First-principles data

Crystal	Symmetry	Method	Result
MgPdO3	#182	DFT-PBEsol	directionally averaged hole effective mass (harmonic mean) 3.698 m_0; shear modulus (VRH average) 50.16 GPa; Young's modulus E in the Hill approximation 132.1 GPa; C11 174.1 GPa; C12 79.58 GPa
Cd2Mg5S7	R3m	DFT-r2SCAN	directionally averaged hole effective mass (harmonic mean) 0.684 m_0; shear modulus (VRH average) 19.76 GPa; Young's modulus E in the Hill approximation 53.39 GPa; C11 92.81 GPa; C12 46.22 GPa
SrHN	#107	DFT (LDA)	directionally averaged hole effective mass (harmonic mean) 0.782 m_0
BaBi2Te4	R-3m	rVV10	directionally averaged hole effective mass (harmonic mean) 0.248 m_0; shear modulus (VRH average) 17.99 GPa; Young's modulus E in the Hill approximation 45.75 GPa; C11 59.83 GPa; C12 17.35 GPa